Al2PAs (P213) by GFN1-xTB (tight binding) => softest optical mode frequency at q = 0 (negative if unstable) 73.71 cm^-1
HgMgS$_{2}$ (R3m), biaxially strained by +3% in the (0001) plane, cell otherwise fixed by vdW-DF-cx => softest optical mode frequency at q = 0 (negative if unstable) 56.84 cm^-1
MnFePdNi (P3m1) by MACE-MPA-0 (machine-learned potential) => softest optical mode frequency at q = 0 (negative if unstable) 78.50 cm^-1
MoTiN$_{2}$ (P-6m2) by WC => softest optical mode frequency at q = 0 (negative if unstable) 160.4 cm^-1
NiPdGe$_{2}$ (Pmn2$_{1}$) by PET-OMat-S (machine-learned potential) => softest optical mode frequency at q = 0 (negative if unstable) 83.01 cm^-1
Pt3Zn3Sn2 (Pm) by PET-OMat-S (machine-learned potential) => softest optical mode frequency at q = 0 (negative if unstable) 48.64 cm^-1
BiCu (P6$_{3}$/mmc), ε_[1-100] = +1.2%, uniaxial by PET-MAD-S 1.6 (machine-learned potential) => softest optical mode frequency at q = 0 (negative if unstable) 56.58 cm^-1
PtNi$_{2}$Pd$_{2}$Si$_{3}$ (Pm) by PET-OMat-S (machine-learned potential) => softest optical mode frequency at q = 0 (negative if unstable) 72.49 cm^-1